Sc2Ir6B (Fm-3m) | DFT (r2SCAN) | incompressibility 269 GPa
TaMoC (C2/m) | DFT (r2SCAN) | incompressibility 272 GPa